Computed values

We ran GGA-PBE on a free-standing 2D crystal of ordered BiSbSe₀.₇₅S₀.₂₅Te₂ (remark: doubtful) and found that its EA is 3.24 eV.

We ran GGA-PBE on the (010) surface of orthorhombic O₄SnTi (space group Cmmm, orthorhombic) (t_film = 10.1 Å) and found that its EA is 5.63 eV.